First-principles data

Ga4Ir2Rh (I4/mmm), neutral H at an interstitial site (H_i), supercell size: 28 atoms
functional: HSE06 hybrid DFT
near-Fermi-level density of states (DOS, window half-width ≈ 0.4 eV): 0.309 states/eV per atom

Co3Si2Ge (P-3m1)
functional: r²SCAN+SOC
near-Fermi-level density of states (DOS, window half-width ≈ 0.4 eV): 0.395 states/eV per atom
largest local magnetic moment (spin contribution): 0.967 μB
maximum absolute m_orb over all atomic sites: 0.021 μB

As4P3SY8 (R-3m), C replacing P (CP), on 1 of 6 sublattice sites
functional: DFT (PBEsol)
near-Fermi-level density of states (DOS, window half-width ≈ 0.4 eV): 0.149 states/eV per atom

Zr4RuPd (P4/mmm)
functional: r²SCAN+SOC
near-Fermi-level density of states (DOS, window half-width ≈ 0.4 eV): 0.761 states/eV per atom

Sr2Au4ZnAl3 (C222), Ag substituting for Au (site 1 of 3), 1 in 12
functional: r2SCAN meta-GGA
near-Fermi-level density of states (DOS, window half-width ≈ 0.4 eV): 0.463 states/eV per atom

Si6Ti2V (C222)
functional: r²SCAN+D3(BJ)
near-Fermi-level density of states (DOS, window half-width ≈ 0.4 eV): 0.345 states/eV per atom

La2GaSi3 (Fmmm), K substituting for La (next to 4 Ga and 8 Si), 25% K
functional: SG4
near-Fermi-level density of states (DOS, window half-width ≈ 0.4 eV): 0.483 states/eV per atom

PdTeI (P42/mmc)
functional: r²SCAN+SOC
remark: doubtful
near-Fermi-level density of states (DOS, window half-width ≈ 0.4 eV): 0.361 states/eV per atom

Y2RuNiGa4 (Amm2)
functional: DFT (PBEsol)
near-Fermi-level density of states (DOS, window half-width ≈ 0.4 eV): 0.615 states/eV per atom

Hf4C3O (Cmmm)
functional: HSE06 hybrid DFT
near-Fermi-level density of states (DOS, window half-width ≈ 0.4 eV): 0.186 states/eV per atom

Co8Mg3Nb (P3m1), Cd replacing Mg (CdMg) (next to 12 Co, 3 Mg and 1 Nb), on 1 of 9 sublattice sites
functional: r²SCAN+rVV10
near-Fermi-level density of states (DOS, window half-width ≈ 0.4 eV): 0.841 states/eV per atom
electron spin polarization in an energy window around EF: -48.83 %
total spin magnetic moment of the cell: 37.12 μB
largest local magnetic moment (spin contribution): 1.867 μB

AuBa2 (Fd-3m)
functional: v2-sregTM
near-Fermi-level density of states (DOS, window half-width ≈ 0.4 eV): 0.959 states/eV per atom